Calculated properties

Task: estimate the GGA-PBE result for Pb3S2Te [P-3m1].
Answer: formation energy per atom -0.5 eV per atom

Q: What does MACE-MPA-0 (machine-learned potential) give for CuInO2 [P4mm] (remark: doubtful: it includes the strain energy of another functional's geometry)?
A: The formation energy per atom is -0.8 eV per atom.

As measured, O3Y2 (Ia-3) has a formation enthalpy of -1905.3 kJ/mol (298 K).
Task: estimate the GGA-PBE result for cubic O$_{3}$Y$_{2}$ [Ia$\bar{3}$, no. 206].
Answer: formation energy per atom -3.6 eV per atom

Task: estimate the PBE+D3(BJ) result for trigonal ReSSe$_{3}$Ti [P3m1, no. 156].
Answer: formation energy per atom -0.6 eV per atom